DD-PBE0 on HSE06 geometries gives the B–H complex (B_Si–Hᵢ) in 4H-carborundum (4H polytype, charge -1, spin 1/2, on the hexagonal site of Si, about C3v symmetry, nucleus: H with 1 C at 1.09 Å, part of the defect, 1.71 Å from the atom with the most spin) an isotropic ¹H hyperfine coupling a of -11.4 MHz, an axial ¹H hyperfine coupling b (A∥ = a + 2b) of 10.1 MHz and a net spin on the atom (in its Voronoi cell) of 0.031 electrons.